## tetragonal Th₂CoC₂ (I4/mmm)
r2SCAN meta-GGA results
energy of formation: -0.4 eV per atom

## orthorhombic GaAlBN₃ (Pmm2)
r2SCAN meta-GGA results
energy of formation: -1.0 eV per atom

## LaMn2SnBi5 (P21/m)
r2SCAN+rVV10 results
energy of formation: -0.3 eV per atom

## tetragonal FeVSiO₅ (P4₁22)
r2SCAN+U results
energy of formation: -2.5 eV per atom

## tetragonal RbInO₂ (I-42d)
r2SCAN+rVV10 results
energy of formation: -1.7 eV per atom

## monoclinic GaHf₂O₄ (P2₁/m)
r2SCAN meta-GGA results
energy of formation: -3.2 eV per atom

## monoclinic ZnBe₂S₃ (Cc)
r2SCAN+rVV10 results
energy of formation: -1.1 eV per atom

## monoclinic lanthanum indate (C2/m)
r2SCAN meta-GGA results
energy of formation: -2.7 eV per atom